Computed values

TlP3O9 (space group Cc) was studied in r²SCAN, where its first-neighbor distance r(P–O) equals 1.48 Å and its first-neighbor distance r(Tl–O) equals 2.18 Å.
C18H10ClN3O3 (space group P-1) was studied in r²SCAN+rVV10 shifted to the HSE06 gap, where its refractive index for 589 nm light polarised at an angle of 44° to the b-axis equals 1.62, its refractive index at 21° from [001] at a wavelength of 589 nm equals 1.83 and its refractive index at 589 nm in a direction 43° from the a axis equals 2.01.
ScMg (space group P4/nmm) was studied in r²SCAN, where its formation energy equals -0.04 eV per atom.
La2NiP2 (space group P63/mmc) was studied in r²SCAN, where its normalized first moment of the occupied P 3p projected density of states about E_F equals -2.63 eV.
AgHg2NpO6 (space group P-1) was studied in r²SCAN+rVV10, where its 5f-projected electron count per Np site in the occupied bands equals 3.6, its occupied Np 5f band center relative to the valence band maximum equals -3.02 eV, its 2p-projected electron count per O site in the occupied bands equals 4.7 and its occupied O 2p band center relative to the valence band maximum equals -3.36 eV.
Within r²SCAN+U, Cs2CaPuCl6 (space group Fm-3m) is found to have a total magnetic moment per atom of 0.60 μB per atom.
In2TiBr2Cl4 (space group C2/m) was studied in r²SCAN+U+rVV10, where its calculated lowest direct bandgap equals 1.45 eV.
Eu(NO3)3 (space group P21/c) was studied in r²SCAN+rVV10, where its width of the fully spin-polarized energy window below the VBM equals 0.32 eV and its spin splitting between the conduction band edges equals 3.25 eV.